## Mg2SbH [P4/nmm]
PET-MAD-S 1.6 (machine-learned potential) results
E_f: -0.23 eV per atom